Simulation summary

* alpha-gallium oxide (R-3c, #167), Mo atom occupying a Ga lattice site, charge +3: HSE06 on-site spring constant k_min of molybdenum in the most compliant direction 36.0 eV/Å², Mo self-force constant in the principal direction of intermediate stiffness 45.1 eV/Å², on-site force constant of Mo along the stiffest direction 45.1 eV/Å²
* gaseous HfH2, name: hafnium dihydride: binary-encounter-Bethe (BEB) theory on Hartree-Fock orbitals with an ωB97M-V threshold (remark: not checked against measurements; Hartree-Fock's electronic state may differ from DFT's; spin-contaminated) peak total electron-impact ionisation cross-section 7.00 Å², electron energy at the peak of the ionisation cross section 50 eV
* reactant complex of the gas-phase ligand exchange WH2Cp2 + Al(CH3)3 → WH2(CH3)Cp + Al(CH3)2Cp, singlet: ωB97X-D3(BJ) r(W–C) of the scissile bond 2.25 angstrom, W–C Mayer BO (bond cleaved in the reaction) 2.55, r(Al–C) of the scissile bond 2.01 angstrom, Al–C Mayer BO (bond cleaved in the reaction) 1.05, distance between the W and C atoms that become bonded in the reaction 3.89 angstrom, W-C Mayer bond order (bond formed by the reaction) 0.00
* anti-aligned MgCl2-on-H-MoTe2 bilayer in the AbA AcB registry, sites lettered from the bottom, anions in capitals, strained to a common lattice: LDA (remark: not checked against measurements) ΔE relative to AbA BaC stacking 41.49 meV per unit cell, interlayer distance between facing atomic planes 3.897 angstrom, electrostatic potential of the top vacuum region relative to the bottom one 78.9 mV
* t-HfO2 (P42/nmc), clamped to the polar phase's (111) plane at -1% biaxial strain, in its own lowest orientation: r2SCAN (remark: not checked against measurements; the atoms moved further after the cell was relaxed, which leaves some stress) pseudocubic lattice parameter, shortest axis 5.046 angstrom, intermediate pseudocubic lattice parameter 5.048 angstrom, maximum pseudocubic lattice parameter 5.207 angstrom
* ZnO (P63mc) with H on 2.08% of the O sites (8.8×10²⁰ cm⁻³), periodic array of neutral dopants, at the undoped r2SCAN lattice, site symmetry 3m, no spin-orbit coupling: TASK on r2SCAN geometries (remark: not checked against measurements; another form is close in energy, and other methods may prefer it) εF − εc 0.840 eV
* pristine α-Al2O3(0001), surface Al atom (bonded to 5 O; 1.5 Å below the adsorbate-free surface's top heavy atom) beside reacted BCl3 (split into BCl2 (on Al and O) and Cl (on Al)), coverage 0.73 per nm²: r2SCAN on r2SCAN+rVV10 geometries (remark: other products may be lower) ground-state q_Bader(Al) 2.50 e, Bader charge on core-ionised Al, counting the hole's positive charge 2.95 e
* amorphous SiO2 with 4.1 OH per nm², reaction O-H* + Ru(EtCp)2 → O-Ru(EtCp)* + EtCpH (Ru(EtCp)2 = bis(ethylcyclopentadienyl)ruthenium) at a full inhibitor layer of 1,3-dimethylimidazol-2-ylidene (bound by IMe + H* → C5H9N2*; 0.7 per nm²), 1.45 nm² cell, gas at 10 Pa: transition-state theory on HSE06-D3(BJ)//r2SCAN+rVV10 (remark: not checked against measurements; one patch of a glass that a learned potential made; the slab has a lower form; with estimated vibrations) Arrhenius parameter Ea for the rate constant from the adsorbed state at 250 °C 2.24 eV, log10 of the surface reaction rate constant relative to the adsorbed state, k in s⁻¹, T = 250 °C -10.5, common logarithm of the rate coefficient for the reverse process (per second) at 250 °C 5.2, Arrhenius activation energy for desorption of the gaseous product at 250 °C 1.57 eV, log10 k in s⁻¹ for the product desorption step at 250 °C 2.6, log10(forward TOF / s⁻¹) at 250 °C, without the back reaction -14.7
* cleavage of iodine from surface-bound Al(CH3)I, with Al(CH3) and I both staying adsorbed, on Al3Ta(110) terminated by aluminum: optB88-vdW//rev-vdW-DF2 (remark: the same calculation in rev-vdW-DF2 missed its lab check; the saddle has no imaginary mode on a rigid slab; the top lies below the separated reactants or products) activation energy from the adsorbed reactant 0.31 eV
* Ta(NMe2)5 adsorbed on AlN(0001), with NH2 on three in four of the top Al atoms and NH3 on the rest, coverage 1.00 per nm², intact: r2SCAN+rVV10 (remark: not checked against measurements; the slab has an unscreened polarization field) ΔE_ads (negative means binding) -0.83 eV
* HfI4 adsorbed on Si(100)-(2×1), with one H on each dimer atom, coverage 0.85 per nm², intact: r2SCAN+rVV10 distortion energy of the surface on adsorption 0.01 eV, distortion energy of the adsorbate, E_dist,ads 0.01 eV, adsorbate-surface interaction energy E_int at the adsorbed geometry -0.48 eV, non-local dispersion part of the adsorption energy -0.40 eV, ZPE change on adsorption 0.01 eV, highest harmonic wavenumber of the adsorbate 217 1/cm
* wurtzite Al0.75Sc0.25N with titanium substituted on 18.8% of cation sites and a compensating cation-vacancy concentration of 6.25% of cation sites, stress-free, one quasi-random Al24Sc12Ti9N48 cell: r2SCAN+rVV10 density (ρ) 3.507 g/cc, effective polar phonon frequency for E ⊥ c 595 1/cm, ω_eff,∥ of the polar phonons (∥ c) 383 1/cm
* N2 molecule at an interstitial site in amorphous InGaZnO with an In:Ga:Zn ratio of 5:1:6, at a site beside a void where it rests at charge 0 as an N2 molecule, with N bonded to Zn at 2.13 Å, and N bonded to In at 2.56 Å, Fermi level at the conduction band minimum, against N2 gas: HSE06 (remark: a learned potential made the glass; not checked against measurements; without dispersion; one site in one model) E^f (q = 0) 1.41 eV
* low-density a-InGaZnO4 (ρ = 5.53 g/cm³), O atom (neighbours Zn at 1.92 Å (which has 5 O), In at 2.02 Å (5 O), In at 2.06 Å (4 O); 2.77 Å from the defect) at an O vacancy holding two H (charge 0; as two H on metals; the missing O was bonded to 1 In, 1 Ga and 1 Zn; nearest metals Zn at 2.6 Å, In at 2.6 Å, Ga at 2.7 Å, Zn at 2.9 Å and Zn at 3.2 Å): r2SCAN (remark: such values missed their lab check; a learned potential made the glass) NQCC C_Q for ¹⁷O 5.30 MHz, electric field gradient asymmetry parameter 0.12
* gaseous CoF(OH), name: fluoro(hydroxo)cobalt: ωB97X-D3(BJ) harmonic vibrational frequency of mode 1 of 6 (ascending order) 133 1/cm, harmonic vibrational frequency of mode 2 of 6 (ascending order) 160 1/cm, harmonic vibrational frequency of mode 3 of 6 (ascending order) 592 1/cm, harmonic vibrational frequency of mode 4 of 6 (ascending order) 617 1/cm, harmonic vibrational frequency of mode 5 of 6 (ascending order) 761 1/cm, harmonic vibrational frequency of mode 6 of 6 (ascending order) 3931 1/cm
* dissociation of adsorbed SiHCH3 into adsorbed SiCH3 and an adsorbed H atom on Ni-terminated δ-Ni2Si(100) (axes b < a < c): RPBE//rev-vdW-DF2 (remark: not checked against measurements) reaction energy E_rxn, non-interacting separate adsorbates -0.04 eV